Simulation summary

| Formula | Space group | Case | Functional | Remark | Result |
|---|---|---|---|---|---|
| Zn2Ag3 | C2/m, monoclinic | - | DFT-PBEsol | - | V/N 15.5 Å^3/atom |
| PdRbCsCl4 | Pmmm, orthorhombic | - | N12 | - | εs 5.4 |
| In3CuSr | I4mm, tetragonal | - | DFT-r2SCAN | - | ρph(300 K) in the ab plane 11.95 uOhm cm; phonon-limited resistivity along the c axis at 300 K 13.41 uOhm cm; λe-ph 0.374; electronic MFP λe (T = 300 K) 11.71 nm |
| InZnNO | Pmc21, orthorhombic | - | DFT-PBEsol | - | V/N 13.6 Å^3/atom |
| AuNaRb2O | P4/mmm, tetragonal | - | DFT-PBEsol | - | electron effective mass m* 0.33 m0 |
| RbCsGeBrCl3 | Imm2, orthorhombic | - | DFT-PBEsol | - | electron effective mass m* 0.17 m0 |
| AlBN2 | R3m, rhombohedral | +0.8% axial strain in the [0001] direction | DFT-HSE06 | - | computed lowest direct bandgap 5.389 eV |
| BiCsSTe | R3m, rhombohedral | - | DFT-PBEsol | without LO-TO splitting | highest phonon wavenumber at q = 0 (without LO–TO splitting) 203 cm⁻¹ |
| Pt2ZnMgO6 | R3, rhombohedral | - | DFT-r2SCAN | - | orientationally averaged effective hole mass (harmonic average) 1.887 m0; ω_max(Γ) of the simulation cell 642.6 cm⁻¹; mixing energy relative to MgPtO3 and ZnPtO3 in the R3c structure 2.055 meV per atom |
| InTlSeCl6 | I-4, tetragonal | under uniaxial strain of -2.4% in the [001] direction, other dimensions fixed | DFT-PBEsol | without LO-TO splitting | highest phonon wavenumber at q = 0 (without LO–TO splitting) 295 cm⁻¹ |
| WNb6 | C2/m, monoclinic | - | DFT-HSE06 | - | average DOS within approximately ±0.2 eV of the Fermi level 1.043 states/eV per atom |
| SnCdTe2 | R-3m, rhombohedral | - | DFT (LDA) | - | average DOS within approximately ±0.2 eV of the Fermi level 0.284 states/eV per atom; avg. Fermi velocity vF 6.030 10⁵ m/s |